First-principles data

- heavily Ti-doped Si3Ge (P-4m2) with 2.08% substitution on the Si sublattice (7.5×10²⁰ cm⁻³), ordered (non-random) alloy, ordered array of neutral dopants, site adjacent to 2 Si and 2 Ge atoms, undoped-host r2SCAN cell, site point group C2v: DFT (r2SCAN) (remark: not checked against measurements) average distance from Ti to its nearest neighbors 2.505 angstrom, d_min(Ti–NN) 2.502 angstrom, longest Ti nearest-neighbor bond length 2.508 angstrom, distance of Ti from the ideal lattice position 0.04 angstrom, average nearest-neighbor distance of the replaced atom in the undoped crystal 2.379 angstrom
- heavily doped Ge (Fd-3m) with Ti substituting for 0.781% of the host atoms (3.4×10²⁰ cm⁻³), r2SCAN cell size and shape kept as before doping, periodically spaced neutral dopants, local point group -43m: DFT (r2SCAN) (remark: not checked against measurements) average distance from Ti to its nearest neighbors 2.516 angstrom, distance of Ti from the ideal lattice position 0.00 angstrom, average nearest-neighbor distance of the replaced atom in the undoped crystal 2.458 angstrom